First-principles data

compound & theory & remark & W_Rh–V_Rh pair migration barrier [eV] \\
\hline
tungsten volume diffusion in crystalline fcc rhodium & RPBE & the same calculation in r2SCAN missed its lab check & 2.28 \\